## tetragonal TiZrSr2O6 (I4/m, No. 87), biaxially strained by -0.75% in the (001) plane
optB88-vdW results
calculated minimum direct band gap: 2.675 eV

## C14 Mn2Zr, ε_[11-20] = +1.5%, uniaxial
PBE results
net magnetic moment μ: 0.35 μB per atom

## MnFe2 (Cmmm)
PBE results
DOS within ~0.2 eV of E_F: 1.121 states/eV per atom
spin polarization P close to the Fermi level: 49.17 %
largest local magnetic moment (spin contribution): 2.260 μ_B

## monoclinic AlB7N8 (Cm, No. 8)
LDA results
conduction-band effective mass: 1.04 mₑ

## CoNi3Si8 (Cmmm)
PBEsol results
DOS within ~0.4 eV of E_F: 0.198 states/eV per atom

## TaWC2 (Pmm2)
revPBE results
DOS within ~0.2 eV of E_F: 0.620 states/eV per atom
⟨v_F⟩: 3.631 10⁵ m/s

## GeHfO3 (Amm2), on the lattice of GeTiO3
PBE results
harmonic mean of the directional hole effective masses: 0.709 mₑ

## 8H-SiC, +3% (0001) biaxial strain, out-of-plane dimension fixed
Tersoff (force field) results
energy relative to the unstrained structure: 33.00 meV/atom
mean in-plane stress (negative in compression): 15.95 GPa

## monoclinic Ni3Pd2PtSi3 (Pm, No. 6), biaxially strained by -2% in the (001) plane
r2SCAN+rVV10 results
DOS within ~0.2 eV of E_F: 0.205 states/eV per atom

## orthorhombic CoIrRuW (Pmmm, No. 47), ε_[100] = +1.5%, uniaxial
optB88-vdW results
V/N: 13.7 Å^3/atom

## AlInCdO4, nanosheet
TPSS results
conduction-band effective mass: 0.21 mₑ

## NaScO2 (I41/amd)
r2SCAN0 results
calculated band gap E_g: 6.46 eV